{"formula": "Zr3Hf2AlC2", "sg": "P3m1, No. 156", "xc": "OFR2", "N(E) within ~0.2 eV of E_F [states/eV per atom]": 0.413}
{"formula": "TiNb2", "sg": "Fd-3m", "case": "on the lattice of TiW2", "xc": "vdW-DF3-opt1", "N(E) within ~0.2 eV of E_F [states/eV per atom]": 1.886}
{"formula": "LuNi4Sn", "sg": "Cmmm, No. 65", "xc": "hybrid DFT (HSE06)", "remark": "without LO-TO splitting", "ω_max(Γ) [cm⁻¹]": 323}
{"formula": "ZrNi2Si2", "sg": "I4/mmm", "case": "+1.2% biaxial strain in the (001) plane", "xc": "DFT (r2SCAN)", "remark": "without LO-TO splitting", "ω_max(Γ) [cm⁻¹]": 488}
{"formula": "La2PtPd", "sg": "Fm-3m, No. 225", "xc": "hybrid DFT (HSE06)", "calculated band gap [eV]": 0.00}
{"formula": "Ba2SrPbSe4", "sg": "P2/m, No. 10", "case": "+2.25% biaxial strain in the (001) plane", "xc": "B3PW91", "calculated minimum direct band gap [eV]": 3.298}
{"formula": "SrAlF6", "sg": "Fm-3m, No. 225", "case": "+1.2% biaxial strain in the (001) plane", "xc": "OFR2", "volume [Å3/atom]": 18.8}
{"formula": "PbGe9", "sg": "I-4m2", "xc": "DFT (r2SCAN)", "volume [Å3/atom]": 24.5}
{"formula": "In2MnZnF6", "sg": "Fm-3m, No. 225", "case": "-1% biaxial strain in the (110) plane", "xc": "r2SCAN+rVV10", "maximum site-projected spin moment [μ_B]": 4.398, "energy relative to the unstrained structure [meV/atom]": 0.919, "average in-plane stress (σ_xx + σ_yy)/2 (tensile > 0) [GPa]": -1.040}
{"formula": "Rb2TiF4Cl2", "sg": "C2/m", "xc": "TM", "heat of formation [eV per atom]": -2.86}
{"formula": "SrGaSi", "sg": "Pmmm, No. 47", "xc": "MACE-MPA-0 (machine-learned potential)", "heat of formation [eV per atom]": -0.47}
{"formula": "MoPtZn", "sg": "P4mm", "xc": "DFT (PBEsol)", "lowest zone-center optical phonon frequency (negative if imaginary) [cm⁻¹]": 70.76, "ρ_ph(300 K) in the ab plane [uOhm cm]": 23.39, "c-axis ρ_e-ph at 300 K [uOhm cm]": 30.65, "dimensionless electron–phonon coupling λ_el-ph": 0.600, "electron mean free path λ (300 K) [nm]": 6.153}